A neutral gallium self-interstitial in monoclinic Ga2 Ir1 Sr2 [C2/m, monoclinic] (30-atom cell) was studied in rev-vdW-DF2, where its density of states within about 0.4 eV of the Fermi energy equals 0.645 states/eV per atom.
orthorhombic Ba1 Cd1 Rh2 [Pmmn, orthorhombic] was studied in PBEsol, where its volume equals 24.6 Å^3/atom.
VIrAl2 [Fm-3m] was studied in MACE-MPA-0 (machine-learned potential), where its arithmetic mean of the Voigt and Reuss shear moduli equals 77.03 GPa, its isotropic Young's modulus in the Voigt–Reuss–Hill (VRH) scheme equals 200.0 GPa, its C$_{11}$ equals 225.9 GPa, its C$_{12}$ equals 134.7 GPa, its C$_{44}$ equals 109.4 GPa and its Hill-averaged Poisson ratio equals 0.298.
A thin (001)-oriented layer of Ni1 Pd4 (about 9 Å thick ({100} on the underlying cubic axes), with Pt for the outermost Pd) was studied in PBEsol, where its vacuum work function equals 5.79 eV.
Within AM05, a silver-for-platinum substitution in tetragonal Ba1 Pt1 Si3 [I4mm, tetragonal] (1 in 5) (remark: doubtful: it includes the strain energy of another functional's geometry) is found to have a substitutional energy of 2.01 eV.
NiCd3 [Pm-3m] was studied in PBEsol, where its length of lattice vector a equals 4.095 Å.
Within rVV10, Hf substituting for W in scheelite-type BaWO4 [I41/a] (1 in 8) (remark: doubtful: it includes the strain energy of another functional's geometry) is found to have a substitutional energy of 2.30 eV.
Within r2SCAN, bcc indium is found to have a length of lattice vector a of 3.766 Å.